GGA-PBEsol run on silicon (Si) in Fd-3m, cubic, ordered Te-for-Si substitution (1 per 16 Si sites), modeled as electrically neutral Si₁₅Te in a F-43m cell finished: lattice constant a_avg expressed for the parent unit cell = 5.493 angstrom
RPBE run on AlN in P63mc, ordered alloy with Sc on 1 of 6 Al sites, wurtzite structure, neutral Al5ScN6 cell of symmetry P31m finished: lattice constant a_avg expressed for the parent unit cell = 3.222 angstrom, mean c lattice constant per host cell = 5.073 angstrom